Computed values

[Pb(SO4)(OH)(H2O)]- in aqueous media (distorted trigonal pyramidal, singlet, ligand bound by 1 sulfuryl O; ligand, in any protonation state: sulfate) was studied in B3LYP-D4/C-PCM with no outer waters, where its bond distance between Pb and the ligand's sulfuryl O equals 2.388 Å, its Pb–O distance to the hydroxido ligand equals 2.214 Å and its bond length R(Pb–OH₂) equals 2.531 Å.